First-principles data

formula  case  theory  remark  log10 γ (reaction probability per gas-phase collision with the surface, no blocking by the layer, 300 °C)
reaction Ir(EtCp)(cod)* → Ir(cyclo[CCH2CH2CHCHCH2CH2CH])(EtCp)* + H* on Ir(211) precovered with 7.7 NH per nm²  1.82 nm² cell, cod: 1,5-cyclooctadiene  harmonic transition-state theory on RPBE//rev-vdW-DF2  any barrier to entering the layer is left out; may be too fast, as any rise to the separated fragments isn't counted  -22.1
bond-breaking step CH3OH* → CH3* + OH* on Mo(110) with a pre-adsorbed (Cp) layer of 2.3 nm⁻²  simulation cell of 1.75 nm² in the surface plane  harmonic transition-state theory on optB88-vdW//rev-vdW-DF2  the same calculation in rev-vdW-DF2 missed its lab check on clean surfaces' barriers; any barrier to entering the layer is left out  -3.2
reaction Rh(acac)(cod)* → Rh(cod)* + acac* on Rh(211) precovered with 7.9 NH per nm²  1.78 nm² cell, acac: acetylacetonate, cod: 1,5-cyclooctadiene  harmonic transition-state theory on optB88-vdW//rev-vdW-DF2  the same calculation in rev-vdW-DF2 missed its lab check on clean surfaces' barriers; any barrier to entering the layer is left out; may be too fast, as any rise to the separated fragments isn't counted  -0.2
the reaction RuCl2(CO)3* → RuCl2(CO)2* + CO* on Ru(0001) precovered with 3.9 CH3 per nm²  1.02 nm² cell  harmonic transition-state theory on optB88-vdW//rev-vdW-DF2  the same calculation in rev-vdW-DF2 missed its lab check on clean surfaces' barriers; may be too fast, as any rise to the separated fragments isn't counted  0.0